DFT results

Task: estimate the HSEsol result for Ba (Im$\bar{3}$m, no. 229) (-3% biaxial strain in the (001) plane).
Answer: D(E) averaged from about 0.2 eV below to about 0.2 eV above E$_F$ 1.063 states/eV per atom, Fermi velocity averaged over the Fermi surface 4.284 10⁵ m/s, E$_{strain}$ 3.648 meV per atom and mean in-plane normal stress in the tension-positive convention -0.300 GPa

Q: What does PBEsol give for BeMg$_2$Te$_3$ (Cc, no. 9)?
A: The bulk elastic modulus is 43 GPa.